Computed values

With PBEsol, we obtain for W3Mo (space group P4/nmm) a formation energy of 0.00 eV atom⁻¹.
With r²SCAN, we obtain for Bi4S5Se (space group C2/m) a formation energy of -0.34 eV atom⁻¹.
With LDA, we obtain for tetragonal Hf3Te2 (space group I4/mmm, No. 139) (remark: doubtful: it includes the strain energy of another functional's geometry) a formation energy of -0.62 eV atom⁻¹.
Calculations on rhombohedral TiInK2Cl6 (space group R-3, No. 148) with HSE06 yield a formation energy of -1.78 eV atom⁻¹.
With PBEsol, we obtain for tetragonal La4Mg5Ca (space group P4/mmm, No. 123) a formation energy of -0.09 eV atom⁻¹.
Calculations on Ta2NbMo9 (space group Immm) with r2SCAN+SOC (remark: doubtful: it includes the strain energy of another functional's geometry) yield a formation energy of -0.11 eV atom⁻¹.
With PBEsol, we obtain for tetragonal Zn2Ag2Ba (space group I4/mmm, No. 139) a formation energy of -0.18 eV atom⁻¹.
With PET-OMAD-S (machine-learned potential), we obtain for tetragonal Al4Ru5Nb (space group P4/mmm, No. 123) a formation energy of -0.61 eV atom⁻¹.
With HSE06, we obtain for orthorhombic AlYO3 (space group Pnma, No. 62) a formation energy of -3.53 eV atom⁻¹. Experiment gives it a formation enthalpy of -1813.4 kJ/mol, or -3.7589 eV/atom (perovskite, 298 K).
Calculations on a 2D form of trigonal CeH2P2O6 (space group P-3m1, No. 164) (1-layer) with r2SCAN+D3(BJ) yield a formation energy of -2.22 eV atom⁻¹.
With rVV10, we obtain for a 2D form of monoclinic ordered MoSe0.5Te1.5 (space group P2/m, No. 10) (1-layer) a formation energy of -0.17 eV atom⁻¹.
Calculations on a 2D form of rhombohedral Sn2VS6 (space group R-3, No. 148) (1-layer) with r2SCAN+D3(BJ) yield a formation energy of -0.59 eV atom⁻¹.
Calculations on a 2D form of monoclinic Pt3SnS2Se6 (space group Pm, No. 6) (1-layer) with r2SCAN+D3(BJ) yield a formation energy of -0.37 eV atom⁻¹.
With PBEsol, we obtain for hexagonal In2Mg3Ca3 (space group P-62m, No. 189) a formation energy of -0.23 eV atom⁻¹.
With r2SCAN+D3(BJ)-ATM+SOC, we obtain for trigonal Pt2MgSrSi2 (space group P-3m1, No. 164) (remark: doubtful: it includes the strain energy of another functional's geometry) a formation energy of -0.90 eV atom⁻¹.
With PET-OMAD-S (machine-learned potential), we obtain for tetragonal ordered RuGe0.2Si0.8 (space group P4/mmm, No. 123) a formation energy of -0.64 eV atom⁻¹.
Calculations on In8N4P2SbAs (space group Cm) with PBEsol yield a formation energy of 0.14 eV atom⁻¹.
Calculations on InGaAl4P6 (space group P1) with r2SCAN+D3(BJ) (remark: doubtful: it includes the strain energy of another functional's geometry) yield a formation energy of -0.63 eV atom⁻¹.
Calculations on trigonal Co2RhMo (space group P3m1, No. 156) with LDA (remark: doubtful: it includes the strain energy of another functional's geometry) yield a formation energy of 0.13 eV atom⁻¹.
Calculations on IrCu3 (space group P63/mmc) with r2SCAN+D3(BJ) yield a formation energy of 0.15 eV atom⁻¹.
Calculations on tetragonal ordered Cd0.8Hg0.2Se (space group I-4m2, No. 119) with LDA (remark: doubtful: it includes the strain energy of another functional's geometry) yield a formation energy of -0.45 eV atom⁻¹.
With r²SCAN, we obtain for alpha-V2Zn3O8 a formation energy of -2.15 eV atom⁻¹.
Calculations on double perovskite MoNiBa2O6 with AM05 yield a formation energy of -2.30 eV atom⁻¹.
With PBEsol, we obtain for Zn2InAl2 (space group I4/mmm) a formation energy of 0.07 eV atom⁻¹.
With PET-MAD-S 1.6 (machine-learned potential), we obtain for monoclinic ordered Ba0.75Ca0.25Te (space group P2/c, No. 13) a formation energy of -2.09 eV atom⁻¹.
With LDA, we obtain for Cs2ZnF5 (space group P4/mmm) a formation energy of -2.65 eV atom⁻¹.
With PET-OMat-S (machine-learned potential), we obtain for Sn7Si5 (space group Cm) a formation energy of 0.20 eV atom⁻¹.
With r2SCAN+rVV10+SOC, we obtain for V2Mo5 (space group C2/m) (remark: doubtful: it includes the strain energy of another functional's geometry) a formation energy of -0.12 eV atom⁻¹.
Calculations on monoclinic BiCaSbO4 (space group C2/m, No. 12) with SevenNet-l3i5 (machine-learned potential) yield a formation energy of -1.76 eV atom⁻¹.
Calculations on CrMoPt2Pd2 (space group Pmm2) with MS1 (remark: doubtful: it includes the strain energy of another functional's geometry) yield a formation energy of -0.16 eV atom⁻¹.
Calculations on tetragonal TaNiO4 (space group I4_1md, No. 109) with HSE06 yield a formation energy of -2.10 eV atom⁻¹.
With vdW-DF2, we obtain for tetragonal Mo4W2Ta (space group I4mm, No. 107) (remark: doubtful: it includes the strain energy of another functional's geometry) a formation energy of 0.00 eV atom⁻¹.